Simulation summary

crystal  symmetry  case  theory  remark  common logarithm of the permeability coefficient in atoms per metre per second at 100 °C  common logarithm of the permeability coefficient in atoms per metre per second at 400 °C  common logarithm of the permeability coefficient in atoms per metre per second at 800 °C
Ni  Fm-3m  S migration by the interstitial mechanism, ferromagnetic, under 1 bar of S2, as if the solution stayed dilute and no compound formed  RPBE + harmonic transition-state theory  not checked against measurements  -15.9  -0.6  6.5
Ni2Si  Pnma  Ar migration by the interstitial mechanism, at rest Ar takes a site of Si and pushes that atom out, in the fastest direction, along [010], under 1 bar of Ar, as if the solution stayed dilute and no compound formed  PBEsol + harmonic transition-state theory on rescaled r2SCAN geometries and vibrations  not checked against measurements; the whole cell distorts with the interstitial, so it may depend much on the cell's size; the small cell strains the interstitial, raising its energy; the small cell strains the saddle, raising its energy; one hop wasn't confirmed by a DFT saddle, so a barrier may be higher; a lower path may have been missed; reaching this path from the most stable site may cost more  -141.3  -71.7  -39.3
Ta₄N₅  I4/m, no. 87  Bᵢ diffusion, along the [001] axis of most rapid transport, exposed to B₂H₆ and H₂ at 1 bar each, treated as a dilute solid solution with no compound precipitation  r2SCAN + harmonic transition-state theory  not checked against measurements; one hop wasn't confirmed by a DFT saddle, so a barrier may be higher; a lower path may have been missed  -40.7  -10.2  4.0
TaN  P-62m  Ar migration by the interstitial mechanism, on the way Ar takes a site of N and pushes that atom out, in the fastest direction, along [001], under 1 bar of Ar, as if the solution stayed dilute and no compound formed  r2SCAN+rVV10 + harmonic transition-state theory on rescaled r2SCAN geometries and vibrations  not checked against measurements; the small cell strains the interstitial, raising its energy; the small cell strains the saddle, raising its energy; one saddle of the network is mostly a move of host atoms, with an assumed prefactor; a lower path may have been missed  -208.1  -108.4  -62.1
titanium carbide (TiC)  Fm3̄m, no. 225  Clᵢ diffusion, Cl on the C sublattice in equilibrium, displaced C ejected, ambient 1 bar HCl plus 1 bar H₂, dilute-limit, compound formation neglected  r2SCAN+rVV10 + harmonic transition-state theory on rescaled r2SCAN geometries and vibrations  not checked against measurements; the lowest interstitial has a host atom off its site, which may take a high barrier to reach; the small cell strains the saddle, raising its energy; a lower path may have been missed  -126.7  -62.0  -31.9
titanium disilicide (TiSi₂)  Cmcm, no. 63  Arᵢ diffusion, kick-out of Si by Ar, fastest direction [001], p(Ar) = 1 bar, dilute limit, no compound formation  RPBE + harmonic transition-state theory on rescaled r2SCAN geometries and vibrations  not checked against measurements; the lowest interstitial has a host atom off its site, which may take a high barrier to reach; the small cell strains the interstitial, raising its energy; the small cell strains the saddle, raising its energy; the barrier within one plane is at rougher settings; one saddle of the network is mostly a move of host atoms, with an assumed prefactor; one hop wasn't confirmed by a DFT saddle, so a barrier may be higher; a lower path may have been missed; reaching this path from the most stable site may cost more  -140.8  -71.4  -39.2
iridium monosilicide (IrSi)  Pnma, no. 62  Fᵢ diffusion, F on the Si site with that atom kicked out in the ground state, along the fastest diffusion direction, [010], at 1 bar F₂, assuming a dilute solution and no compound formation  RPBE + harmonic transition-state theory on rescaled r2SCAN geometries and vibrations  not checked against measurements; the barrier along one axis is at rougher settings; one hop wasn't confirmed by a DFT saddle, so a barrier may be higher  -2.1  6.5  10.6
tungsten carbide (WC)  P6̄m2, no. 187  Nᵢ diffusion, resting configuration: N substituting for C, displaced C atom pushed off its site, maximum-diffusivity direction, near-isotropic, P_NH₃ = P_H₂ = 1 bar, dilute solution assumed, no compound formed  PBEsol + harmonic transition-state theory on rescaled r2SCAN geometries and vibrations  not checked against measurements; a lower path may have been missed  -71.0  -28.5  -8.6
TiRu  Pm3̄m, no. 221  Fᵢ diffusion, p(HF) = p(H₂) = 1 bar, assuming a dilute solution and no compound formation  PBEsol + harmonic transition-state theory on rescaled r2SCAN geometries and vibrations  not checked against measurements  -40.2  -14.5  -2.5
hafnium diboride (HfB₂)  P6/mmm, no. 191  Nᵢ diffusion, direction of maximum diffusivity, lying in (001), in 1 bar NH₃ + 1 bar H₂, extrapolated from the dilute limit ignoring compound formation  r2SCAN+rVV10 + harmonic transition-state theory on rescaled r2SCAN geometries and vibrations  not checked against measurements; a lower path may have been missed  -51.1  -17.9  -2.4
palladium silicide (Pd₂Si)  P6̄2m, no. 189  Heᵢ diffusion, fastest in-plane direction within (001), 1 bar He, dilute limit, no compound formation  r2SCAN + harmonic transition-state theory  not checked against measurements  -38.7  -14.3  -3.0
AlMo₃  Pm3̄n, no. 223  Cᵢ diffusion, p(CH₄) = p(H₂) = 1 bar, assuming a dilute solution and no compound formation  r2SCAN + harmonic transition-state theory  not checked against measurements  -28.1  -3.1  8.7
iridium oxide (IrO₂)  P4₂/mnm, no. 136  Iᵢ diffusion, along the [001] axis of most rapid transport, exposed to HI and H₂ at 1 bar each, treated as a dilute solid solution with no compound precipitation  RPBE + harmonic transition-state theory on rescaled r2SCAN geometries and vibrations  not checked against measurements; the small cell strains the interstitial, raising its energy; in at least one functional the barrier is too small to resolve; reaching this path from the most stable site may cost more  -104.8  -50.9  -25.8
osmium (Os)  P6₃/mmc, no. 194  Cᵢ diffusion, along the [001] axis of most rapid transport, exposed to CH₄ and H₂ at 1 bar each, treated as a dilute solid solution with no compound precipitation  PBEsol + harmonic transition-state theory on rescaled r2SCAN geometries and vibrations  the same calculation in r2SCAN missed its lab check on diffusivities  -47.1  -13.8  1.9
MoP  P-6m2  F migration by the interstitial mechanism, in the fastest direction, along [001], under 1 bar of F2, as if the solution stayed dilute and no compound formed  PBEsol + harmonic transition-state theory on rescaled r2SCAN geometries and vibrations  not checked against measurements  -27.2  -6.8  2.7
trinickel aluminide (Ni₃Al)  Pm3̄m, no. 221  Iᵢ diffusion, I on the Al sublattice in equilibrium, displaced Al ejected, ambient 1 bar HI plus 1 bar H₂, dilute-limit, compound formation neglected  r2SCAN + harmonic transition-state theory  not checked against measurements; run without spin, though r2SCAN would give the crystal moments; the lowest interstitial has a host atom off its site, which may take a high barrier to reach; in the undisturbed crystal it would dissolve less, bind to vacancies much more strongly and perhaps move faster; the small cell strains the interstitial, raising its energy; the small cell strains the saddle, raising its energy; one saddle of the network is mostly a move of host atoms, with an assumed prefactor; reaching this path from the most stable site may cost more  -90.6  -42.7  -20.5
WSi2  I4/mmm  He migration by the interstitial mechanism, in the fastest direction, within the (001) plane, under 1 bar of He, as if the solution stayed dilute and no compound formed  RPBE + harmonic transition-state theory on rescaled r2SCAN geometries and vibrations  not checked against measurements  -69.2  -31.2  -13.5
niobium (Nb)  Im3̄m, no. 229  Clᵢ diffusion, p(Cl₂) = 1 bar, dilute-solution approximation, compound formation neglected  r2SCAN + harmonic transition-state theory  not checked against measurements  -6.0  4.5  9.4
Ta2AlC  P63/mmc  N migration by the interstitial mechanism, in the fastest direction, within the (001) plane, under 1 bar of N2, as if the solution stayed dilute and no compound formed  RPBE + harmonic transition-state theory on rescaled r2SCAN geometries and vibrations  not checked against measurements; one saddle of the network is mostly a move of host atoms, with an assumed prefactor; beyond the dilute limit, so only a formal value  -3.5  6.0  10.4
V2AlC  P63/mmc  N migration by the interstitial mechanism, in the fastest direction, within the (001) plane, under 1 bar each of NH3 and H2, as if the solution stayed dilute and no compound formed  r2SCAN+rVV10 + harmonic transition-state theory on rescaled r2SCAN geometries and vibrations  not checked against measurements; one saddle of the network is mostly a move of host atoms, with an assumed prefactor; beyond the dilute limit, so only a formal value  -1.0  9.9  15.2
VC  Fm-3m  F migration by the interstitial mechanism, at rest F takes a site of C and pushes that atom out, under 1 bar of F2, as if the solution stayed dilute and no compound formed  RPBE + harmonic transition-state theory on rescaled r2SCAN geometries and vibrations  not checked against measurements; run without spin, though r2SCAN would give the crystal moments; the small cell strains the saddle, raising its energy; a lower path may have been missed  -31.8  -9.0  1.6
tantalum disilicide (TaSi₂)  P6₂22, no. 180  Bᵢ diffusion, direction of maximum diffusivity, lying in (001), in 1 bar B₂H₆ + 1 bar H₂, extrapolated from the dilute limit ignoring compound formation  r2SCAN + harmonic transition-state theory  not checked against measurements  -20.4  1.1  11.2
vanadium (V)  Im3̄m, no. 229  Fᵢ diffusion, p(HF) = p(H₂) = 1 bar, assuming a dilute solution and no compound formation  RPBE + harmonic transition-state theory on rescaled r2SCAN geometries and vibrations  not checked against measurements; run without spin, though r2SCAN would give the crystal moments  -4.1  5.6  10.1
pentatitanium trisilicide (Ti₅Si₃)  P6₃/mcm, no. 193  Brᵢ diffusion, along the [001] axis of most rapid transport, exposed to HBr and H₂ at 1 bar each, treated as a dilute solid solution with no compound precipitation  r2SCAN + harmonic transition-state theory  not checked against measurements; one saddle of the network is mostly a move of host atoms, with an assumed prefactor  -26.6  -7.7  1.2